DFT-HSE06 gives substitutional Cl at the O site in a-InGaZnO with In:Ga:Zn = 5:1:3 (at an O site originally bonded to Ga at 1.88 Å, In at 2.16 Å, In at 2.18 Å, In at 2.23 Å, Fermi level at the conduction band minimum, against ½Cl2 and ½O2) (remark: a learned potential made the glass; not checked against measurements; one site in one model) an E^f (q = +1) of 2.67 eV and an E^f (q = -1) of 4.53 eV. r²SCAN + a Boltzmann size-effect model gives CsCl-type LuPd (averaged over orientations, single crystal with fully diffuse surfaces) (remark: not checked against measurements; its bulk resistivity comes from a calculation that missed its lab check) an electrical resistivity as a 5 nm thin film at 295 K of 16.2 μΩ cm, an electrical resistivity as a 10 nm thin film at 295 K of 12.0 μΩ cm, an electrical resistivity as a 20 nm thin film at 295 K of 9.78 μΩ cm and an electrical resistivity as a 50 nm thin film at 295 K of 8.50 μΩ cm. PBEsol ΔSCF on r²SCAN+rVV10 geometries predicts that a surface O atom (bonded to Si, and to O of the adsorbate; 2.3 Å below the adsorbate-free surface's top heavy atom) beside adsorbed atomic O on α-cristobalite SiO2 (101) with silanol number α_OH = 4.9 nm⁻² (single silanols) (coverage 0.61 per nm²) (remark: its lab check passed, but had no case like this; at best metastable, as a reacted form is lower; a bond of the surface opens; less sure, as electrons probably drifted into a level that the hole pulls down) has a BE(O 1s) relative to E_vac of the surface prior to adsorption (single-line experimental calibration) of 539.01 eV and an O 1s BE shift from the substrate signal of 1.07 eV. r²SCAN-D4//ωB97X-D3(BJ) predicts that the gas-phase dissociative electron attachment e⁻ + HfCpH3 → HfH3 + Cp⁻ (remark: not checked against measurements) has a reaction threshold energy from thermochemistry at 0 K of 3.09 eV.